First-principles data

According to r²SCAN+rVV10, Ge2Sc2S5 (P-3m1) has an effective mass of electrons of 0.42 m_0.

At the DFT-PBEsol level, Lu2Sc2Si3 (P-6m2) (external pressure of 8 GPa) shows a cell length a of 4.360 angstrom, a c lattice constant of 9.430 angstrom, a crystal density of 5.605 g/cm^3, a mean NN distance of 2.541 angstrom, a shortest Si–neighbor distance in the first coordination shell of 2.384 angstrom and a first-shell Si bond distance (max.) of 2.598 angstrom.

According to DFT-PBE, ScIn2AlO6 (R3) (uniaxial [0001] strain of -1%) has an effective mass of electrons of 0.31 m_0.

According to optB86b-vdW, SrTi2Si2 (P-3m1) has a V/N of 23.5 Å^3/atom.